crystal	system	theory	mean Hf-O bond length between it and the substrate before the kick [angstrom]	pre-kick F-Hf surface-attachment bond length [angstrom]	d_Hf–F (intragroup, before kick) [angstrom]	initial net Bader charge of the group [e]	net atomic charge from Bader analysis of the Hf atom about to be kicked [e]	average Bader charge on the bonded Hf neighbours prior to recoil [e]
reconstructed bare m-HfO₂ (001), with O swapped for 2 F at 0.9 nm⁻²	recoil ejection of HfF from the surface, kick along the outward normal to the entire HfF group with the ligands it shares with neighbours, 6 Hf–O and 1 F–Hf surface bonds, Hf 1.42 Å beneath the top atom, cell area 1.06 nm², 0 K	r2SCAN	2.17	2.01	2.33	1.88	2.63	2.56